ZrZn3 [Pm-3m]
functional: r²SCAN+SOC
E_form: -0.28 eV atom⁻¹

PtZr [No. 51]
functional: PET-OMat-S (machine-learned potential)
E_form: -1.00 eV atom⁻¹
experiment: PtZr (Cmcm): formation enthalpy -190 kJ/mol

ZnGeAs2 [No. 160]
functional: LDA
remark: doubtful: it includes the strain energy of another functional's geometry
E_form: -0.07 eV atom⁻¹
experiment: ZnGeAs2 (I-42d): formation enthalpy -73.2 kJ/mol, or -0.19 eV/atom

Ti2Pd3 [C2/m]
functional: HSE06
remark: doubtful: it relaxed to a cell whose proportions differ from the given one's by over 8%
E_form: -0.68 eV atom⁻¹

Ga4TeSe2S [No. 6]
functional: r²SCAN+D3(BJ)
E_form: -0.63 eV atom⁻¹

Zn6Zr2Sc [No. 191]
functional: TM
remark: doubtful: the cell isn't fully relaxed
E_form: -0.33 eV atom⁻¹

α-NaS [No. 189]
functional: PBEsol
E_form: -0.84 eV atom⁻¹
experiment: formation enthalpy -1.068 eV/atom

Al4PAsSb2 [No. 38]
functional: r2SCAN
E_form: -0.42 eV atom⁻¹

In5Sn [Cmmm]
functional: r2SCAN
E_form: 0.04 eV atom⁻¹

TiSnSiGeO7 [No. 1]
functional: optB88-vdW
remark: doubtful: it includes the strain energy of another functional's geometry
E_form: -2.45 eV atom⁻¹

Ti3NbN4 [I4/mmm]
functional: r²SCAN+SOC
E_form: -1.74 eV atom⁻¹

chalcopyrite ZnSiP2 [No. 122]
functional: PBEsol
E_form: -0.32 eV atom⁻¹
experiment: formation enthalpy -123.9 kJ/mol